Task: estimate the PBEsol result for V2NbFe (space group P4/mmm).
Answer: mean atomic volume 13.4 Å³/atom

Q: What does r2SCAN give for Mg3NBi (space group No. 221) (at p = 20 GPa)?
A: The mean atomic volume is 14.2 Å³/atom.

Task: estimate the r2SCAN result for IrAg5 (space group Cmmm).
Answer: mean atomic volume 16.6 Å³/atom

Q: What does LAK give for Sn3Pb (space group No. 221)?
A: The mean atomic volume is 31.2 Å³/atom.

Q: What does r2SCAN+rVV10 give for LiCu6Ge (space group P-6m2)?
A: The mean atomic volume is 11.8 Å³/atom.

Q: What does r2SCAN give for ZnFeSb (space group No. 129) (remark: doubtful: a missing or small moment may come from starting with too little spin, or none)?
A: The mean atomic volume is 16.3 Å³/atom.

Q: What does AM05 give for K2NiF4-type Rb2ZnF4?
A: The mean atomic volume is 17.1 Å³/atom.

Task: estimate the PBEsol result for ordered Sn0.3Si0.7 (space group No. 119) (biaxially strained by -1% in the (001) plane).
Answer: mean atomic volume 23.5 Å³/atom

Q: What does r2SCAN give for Ag2Zn3 (space group P-3m1)?
A: The mean atomic volume is 17.2 Å³/atom.

Task: estimate the PBEsol result for Sn2Zn2Se3Te (space group Cm).
Answer: mean atomic volume 27.1 Å³/atom

Q: What does LAK give for SrNiP (space group No. 187)?
A: The mean atomic volume is 20.5 Å³/atom.

Q: What does r2SCAN give for VPd2Pt (space group No. 123)?
A: The mean atomic volume is 14.6 Å³/atom.

Q: What does LDA give for Nb3Pd (space group Cmmm)?
A: The mean atomic volume is 16.2 Å³/atom.

Task: estimate the rVV10 result for Ge2S3Se (space group Pm) (+2% biaxial strain in the (100) plane).
Answer: mean atomic volume 21.6 Å³/atom

Q: What does r2SCAN+SOC give for Ca2CdSi (space group Fm-3m)?
A: The mean atomic volume is 24.9 Å³/atom.

Q: What does PET-MAD-S 1.6 (machine-learned potential) give for Ti4As4TeSe3 (space group No. 5)?
A: The mean atomic volume is 18.8 Å³/atom.

Q: What does r2SCAN+D3(BJ)-ATM give for Cd5S2SeTe2 (space group No. 160)?
A: The mean atomic volume is 29.4 Å³/atom.

Q: What does HSE06 give for TiCuZnSn (space group No. 47)?
A: The mean atomic volume is 16.1 Å³/atom.

Q: What does SevenNet-l3i5 (machine-learned potential) give for HfIr2Ga (space group No. 69)?
A: The mean atomic volume is 15.8 Å³/atom.

Q: What does optB88-vdW give for Ag2TeI6 (space group R-3)?
A: The mean atomic volume is 37.5 Å³/atom.

Q: What does PBEsol give for MgMnPt2 (space group Pmmm) (at 4.5 GPa)?
A: The mean atomic volume is 14.4 Å³/atom.

Q: What does MACE-MPA-0 (machine-learned potential) give for Ru3Pt (space group No. 221)?
A: The mean atomic volume is 14.2 Å³/atom.

Task: estimate the PBEsol result for AuGeTe4 (space group No. 12) (biaxially strained by -2.4% in the (010) plane).
Answer: mean atomic volume 25.4 Å³/atom

Task: estimate the MACE-MPA-0 (machine-learned potential) result for InAl3N3As (space group R3m) (-0.75% biaxial strain in the (0001) plane).
Answer: mean atomic volume 14.3 Å³/atom